First-principles data

Crystal	Symmetry	Case	Theory	Remark	Result
non-crystalline In–Ga–Zn oxide with [In]:[Ga]:[Zn] = 4:2:3	-	O atom (bonded to 2 In and 1 Zn; 3.72 Å from the defect) at an O vacancy holding two H (charge 0; as two H on metals; the missing O was bonded to 3 In; nearest metals In at 1.9 Å, In at 2.2 Å, In at 2.3 Å, Zn at 2.9 Å and Zn at 3.2 Å)	HSE06 on r²SCAN geometries	such values missed their lab check; a learned potential made the glass	quadrupole coupling C_Q of ¹⁷O 5.05 MHz
InGaZnO4 in the amorphous phase	-	O atom (bonded to 1 In, 1 Ga and 2 Zn; 3.01 Å from the defect) at an O vacancy (charge 0; the missing O was bonded to 1 In and 2 Ga; nearest metals Ga at 1.6 Å, Ga at 1.8 Å, In at 2.3 Å, Zn at 2.9 Å and Zn at 3.0 Å)	DFT (r2SCAN)	not checked against measurements; a learned potential made the glass; with the core hole its sign may differ	initial-state O 1s binding-energy shift (relative to its element's mean in the defect-free film) 0.33 eV; initial-state O 1s binding-energy shift (relative to the same atom without the defect) -0.05 eV
wurtzite AlN with an Y cation site fraction of 8.33% and every dopant column along c fully occupied	-	no external stress, supercell composition Al44Y4N48	DFT (r2SCAN)	-	longitudinal sound speed along c at open circuit 10.41 km/s
gas-phase electron–SiFBr2I collision process yielding the SiFBr2⁺ fragment ion, a neutral I atom and 2 free electrons	-	-	PBE0-D3(BJ)//ωB97X-D3(BJ)	not checked against measurements	thermochemical threshold energy at 0 K 11.07 eV
a-Al2O3 slab with 7.2 surface OH per nm²	-	inhibitor layer of butylphosphonic acid (bound by BuPO3H2 + OH* → PC4H10O3* + H2O), lateral cell area: 1.11 nm²	r²SCAN+rVV10	this method missed its lab check on layers' densities and losses; one patch of a glass that a learned potential made; the slab has a lower form	reaction energy per added molecule (from 5.4 to 6.3 per nm²) 3.89 eV
short-circuited W(110)/Hf0.5Zr0.5O2(001)/W(110) capacitor with a polar Pca2_1 film	-	thickness 8 cation layers, ordered alloy, bcc-W strained to the film's in-plane lattice, single domain, abrupt interfaces, cubic fluorite as the polarization reference, top interface enriched by 1/2 N per outermost cation, polarization pointing up	PBEsol with a finer k-mesh on r²SCAN+rVV10 geometries	the same calculation in HSE06 missed its lab check	electron barrier (interface that the polarization points away from) 1.38 eV; electron barrier (interface that the polarization points toward) 1.59 eV; hole barrier (interface that the polarization points away from) 2.66 eV; hole barrier (interface that the polarization points toward) 2.45 eV
substitutional Pd impurity at a lattice site 4.4 Å beneath the (111) surface of Ir	-	-	rev-vdW-DF2	-	height of Pd above the clean surface's top atoms -4.40 Å; displacement of Pd from the lattice site 0.01 Å; distance from Pd to the nearest Ir 2.75 Å; Bader charge of Pd 0.01 e; largest displacement of a host atom 0.02 Å
β-Si3N4	No. 176	Ge on the Si site, charge state 0, 1×10²⁰ defects per cm³	r²SCAN + T-matrix and Boltzmann transport	this method missed its lab check; this method makes the pure crystal's conductivity far too high	mean phonon-defect scattering rate from the mass change alone (2 THz) 0.37 ns⁻¹; mean phonon-defect scattering rate from the mass change alone (3 THz) 3.0 ns⁻¹; mean phonon-defect scattering rate from the mass change alone (4 THz) 9.1 ns⁻¹; mean phonon-defect scattering rate from the mass change alone (6 THz) 86 ns⁻¹; mean phonon-defect scattering rate from the mass change alone (8 THz) 76 ns⁻¹; mean phonon-defect scattering rate from the mass change alone (12 THz) 50 ns⁻¹
SiO2 layer on Si(001)	-	Si dangling bond (backed by three Si, a model of the Pb1 centre) with added F near the interface, located in Si, interface 2 at a distance of 0.7 Å	hybrid DFT (HSE06)	one site in one model	net spin moment (charge state 0) 0.00 μB; length of the F atom's shortest bond, to Si (charge state 0) 1.609 Å; intrinsic atomic orbital (IAO) charge of the F atom (charge state 0) -0.54 e
the gas-phase dissociation La(tBu)Cl2⁺ (rearranged) → La(tBu)Cl + Cl⁺	-	-	ωB97M-V//ωB97X-D3(BJ)	not checked against measurements	dissociation energy at 0 K 11.52 eV
H:InP(001)-2×2	-	reaction Mg(C5H5)2(g) + H* → MgC5H5* + C5H6(g) (exchange with a surface group; the molecule's C atom bonds to the surface group's H atom, and the rest of the molecule stays on the surface) at a surface P atom, 1.39 nm² periodic cell with one H atom on every dimer	transition-state theory on ωB97M-V//r²SCAN+rVV10	not checked against measurements; the products lie above the transition state	log10 of the rate constant of crossing the barrier in s⁻¹ (from the adsorbed state, 400 °C) 5.0; log10 of the rate constant of crossing the barrier in s⁻¹ (from the adsorbed state, 550 °C) 6.4; log10 of the rate constant of crossing the barrier in s⁻¹ (from the adsorbed state, 700 °C) 7.4
H interstitial in amorphous In-Ga-Zn-O (In:Ga:Zn = 10:1:1)	-	site-averaged value	hybrid DFT (HSE06)	a learned potential made the glass; not checked against measurements	lowest single-hop barrier (charge +1, the proton moves to another O) 0.71 eV
Ru(0001), with a quarter layer of O in hcp hollows (2×2)	-	surface Ru atom (bonded to H and 9 Ru; 1.2 Å below the adsorbate-free surface's top heavy atom) beside the adsorbed product of the step Hf(NMe2)4 → Hf(NMe2)3* + NMe2*, coverage 0.99 per nm²	PBEsol ΔSCF on r²SCAN+rVV10 geometries	its lab check passed, but had no case like this; the product may have lower forms	core-level Ru 3d5/2 binding energy (from the Fermi level, calibrated to one measured line) 279.56 eV; core-level Ru 3d5/2 binding-energy shift (relative to the substrate's own line) -0.43 eV
clean W(110) surface	-	F atom (bonded to Mo, and to W of the surface; one of 2 alike) of intact adsorbed MoF6, adsorbed at an areal density of 0.88/nm²	r²SCAN ΔSCF on r²SCAN+rVV10 geometries	not checked against measurements; partly dissociated, with a bond stretched by over 18%; at best metastable, as a reacted form is lower; may include a change of magnetic state	core-level F 1s binding-energy shift (relative to F bonded to Mo in gaseous MoF6, after adding the adsorbate-free surface's work function) -4.07 eV; final-state (screening) part of the F 1s shift (relative to F bonded to Mo in gaseous MoF6, after adding the adsorbate-free surface's work function) -2.78 eV
[Ce(NH3)(OH)(H2O)7]³⁺ dissolved in water	-	capped square antiprismatic, singlet	B3LYP-D4/C-PCM with no outer waters	-	bond length from Ce to ammonia 2.548 Å; bond length from Ce to hydroxide 2.058 Å; shortest bond length from Ce to water 2.500 Å; longest bond length from Ce to water 2.586 Å
gas-phase reaction Sn(OEt)2 → Sn(OEt) + OEt	-	-	a collision-limit estimate on r²SCAN-D4//PBE0-D3(BJ)	not checked against measurements	log10 of an upper bound on the high-pressure rate constant in s⁻¹ (200 °C) -16.2; log10 of an upper bound on the high-pressure rate constant in s⁻¹ (300 °C) -9.9; log10 of an upper bound on the high-pressure rate constant in s⁻¹ (400 °C) -5.4